Calculated properties

Os2Al3 (I4/mmm, tetragonal), substrate-free layer, 3.09 nm thick, parallel to the (101) plane, 51-layer slab, Al-terminated on both sides, outermost Al–Al interlayer spacing 0.59 Å before relaxation, transport along [010] at 300 K, projected onto atomic spheres; r2SCAN (remark: magnetic here, unlike the bulk, perhaps spuriously; functionals differ widely on its moments); share of the ballistic conductance (layer 49 from the top, Os): 5.7 %; share of the ballistic conductance (layer 50 from the top, Al): 0.7 %; share of the ballistic conductance (layer 51 from the top, Al): 0.3 %
TiSi2 (Fddd), free-standing 1.24 nm thick (010) film, with a the shortest axis and c the longest, 18 atomic layers, both faces Si-terminated and cut 0.72 Å above the next Ti layer, with 4.9 Cl atoms/nm² adsorbed in an ordered layer on the top face, 300 K, current along [100], by projection on atomic spheres; r2SCAN; share of the ballistic conductance (on the adsorbed Cl): 1.1 %; share of the ballistic conductance (layer 1 from the top, Si): 1.5 %; share of the ballistic conductance (layer 2 from the top, Ti): 12.5 %; share of the ballistic conductance (layer 3 from the top, Si): 1.1 %; share of the ballistic conductance (layer 4 from the top, Si): 1.2 %; share of the ballistic conductance (layer 5 from the top, Ti): 9.8 %
Ru2Al3 (I4/mmm), free-standing 1.31 nm thick (110) film, 6 atomic layers, 300 K, current along [1-10], by projection on atomic spheres; r2SCAN; share of the ballistic conductance (layer 1 from the top, Al/Ru): 27.4 %; share of the ballistic conductance (layer 2 from the top, Al/Ru): 12.1 %; share of the ballistic conductance (layer 3 from the top, Al/Ru): 10.4 %
trimolybdenum silicide (Pm-3n, cubic), substrate-free layer, 0.92 nm thick, parallel to the (100) plane, 7-layer slab, Mo/Si-terminated on both sides, transport along the lower-conductivity in-plane <100> direction at 300 K, projected onto atomic spheres; r2SCAN; share of the ballistic conductance (layer 7 from the top, Mo/Si): 22.3 %
hafnium mononitride (Fm-3m, cubic), freestanding [100]-oriented nanowire, 0.76 nm in diameter,, 18-atom Hf9N9 repeat unit, axial transport at 300 K, atomic-sphere projection; r2SCAN; share of the ballistic conductance (on the undercoordinated atoms): 89.0 %
ruthenium monoaluminide (Pm-3m, cubic), substrate-free layer, 1.04 nm thick, parallel to the (100) plane, 7-atomic-layer slab, Al termination on both surfaces, ordered N overlayer adsorbed on the upper one at a coverage of 5.6 atoms/nm², 300 K, current ∥ [010], atomic-sphere projection; r2SCAN; share of the ballistic conductance (layer 1 from the top, Al): 0.8 %
Cu (Fm-3m), free-standing 1.07 nm thick (100) film, 6 atomic layers, with 7.8 H atoms/nm² adsorbed in an ordered layer on the top face, 300 K, current along [011], by projection on atomic spheres; r2SCAN; share of the ballistic conductance (on the adsorbed H): 0.8 %
iridium monosilicide (Pnma, orthorhombic), substrate-free layer, 1.25 nm thick, parallel to the (101) plane, 18 atomic layers thick, Ir surface and Si subsurface layers 0.21 Å apart on each side before relaxation, [010] transport at 300 K, resolved by projection onto atom-centered spheres; r2SCAN (remark: magnetic here, unlike the bulk, perhaps spuriously; functionals differ widely on its moments); share of the ballistic conductance (layer 1 from the top, Ir): 13.6 %; share of the ballistic conductance (layer 2 from the top, Si): 1.1 %; share of the ballistic conductance (layer 3 from the top, Si): 1.0 %; share of the ballistic conductance (layer 4 from the top, Si): 0.6 %; share of the ballistic conductance (layer 5 from the top, Si): 0.8 %; share of the ballistic conductance (layer 6 from the top, Ir): 16.5 %
OsAl (Pm-3m, cubic), substrate-free layer, 3.03 nm thick, parallel to the (111) plane, 35 atomic layers, Al-terminated on both sides, T = 300 K, transport along [10-1], projected onto atomic spheres; r2SCAN; share of the ballistic conductance (layer 1 from the top, Al): 0.7 %; share of the ballistic conductance (layer 2 from the top, Os): 6.5 %; share of the ballistic conductance (layer 3 from the top, Al): 0.2 %; share of the ballistic conductance (layer 4 from the top, Os): 5.4 %; share of the ballistic conductance (layer 5 from the top, Al): 0.1 %; share of the ballistic conductance (layer 6 from the top, Os): 5.5 %
ruthenium metal (P6_3/mmc, hexagonal), substrate-free layer, 0.68 nm thick, parallel to the (11-20) plane, 5 atomic planes, ordered array of 5 O adatoms per nm² on the upper surface, at 300 K, current flow in the [0001] direction, resolved by projecting onto atom-centered spheres; r2SCAN (remark: magnetic here, unlike the bulk, perhaps spuriously; functionals differ widely on its moments); share of the ballistic conductance (on the adsorbed O): 1.2 %; share of the ballistic conductance (layer 1 from the top): 17.7 %; share of the ballistic conductance (layer 2 from the top): 18.5 %; share of the ballistic conductance (layer 3 from the top): 19.6 %; share of the ballistic conductance (layer 4 from the top): 20.2 %; share of the ballistic conductance (layer 5 from the top): 22.8 %
Pt2Al3 (P-3m1), free-standing 1.48 nm thick (01-12) film, 21 atomic layers, 300 K, current along [2-1-10], by projection on atomic spheres; r2SCAN; share of the ballistic conductance (layer 7 from the top, Al): 0.9 %; share of the ballistic conductance (layer 8 from the top, Al/Pt): 11.3 %; share of the ballistic conductance (layer 9 from the top, Al): 0.8 %; share of the ballistic conductance (layer 10 from the top, Al): 0.8 %; share of the ballistic conductance (layer 11 from the top, Al/Pt): 10.5 %
molybdenum monophosphide (P-6m2, hexagonal), substrate-free layer, 1.13 nm thick, parallel to the (11-20) plane, 7 atomic planes, ordered array of 5.6 F adatoms per nm² on the upper surface, at 300 K, current flow in the [0001] direction, resolved by projecting onto atom-centered spheres; r2SCAN (remark: magnetic here, unlike the bulk, perhaps spuriously; functionals differ widely on its moments); share of the ballistic conductance (layer 6 from the top, Mo/P): 9.7 %; share of the ballistic conductance (layer 7 from the top, Mo/P): 14.8 %
osmium monosilicide (Pm-3m, cubic), substrate-free layer, 0.62 nm thick, parallel to the (110) plane, 3-layer slab at 300 K, current in the [001] direction, from site projections within atomic spheres; r2SCAN; share of the ballistic conductance (layer 1 from the top, Os/Si): 39.7 %; share of the ballistic conductance (layer 2 from the top, Os/Si): 20.7 %
hafnium disilicide (Cmcm, orthorhombic), substrate-free layer, 2.43 nm thick, parallel to the (010) plane, 16 atomic layers thick, Si surface and Hf subsurface layers 2.10 Å apart on each side before relaxation, [001] transport at 300 K, resolved by projection onto atom-centered spheres; r2SCAN; share of the ballistic conductance (layer 1 from the top, Si): 14.0 %; share of the ballistic conductance (layer 2 from the top, Hf): 13.1 %; share of the ballistic conductance (layer 3 from the top, Si): 2.3 %; share of the ballistic conductance (layer 4 from the top, Si): 1.8 %; share of the ballistic conductance (layer 5 from the top, Hf): 7.4 %; share of the ballistic conductance (layer 6 from the top, Si): 2.8 %
titanium mononitride (Fm-3m, cubic), substrate-free layer, 1.06 nm thick, parallel to the (100) plane, 5 atomic planes, ordered array of 5.6 F adatoms per nm² on the upper surface, at 300 K, current flow in the [011] direction, resolved by projecting onto atom-centered spheres; r2SCAN; share of the ballistic conductance (on the adsorbed F): 0.2 %; share of the ballistic conductance (layer 1 from the top, Ti/N): 15.6 %; share of the ballistic conductance (layer 2 from the top, Ti/N): 19.5 %; share of the ballistic conductance (layer 3 from the top, Ti/N): 20.7 %; share of the ballistic conductance (layer 4 from the top, Ti/N): 23.4 %; share of the ballistic conductance (layer 5 from the top, Ti/N): 20.6 %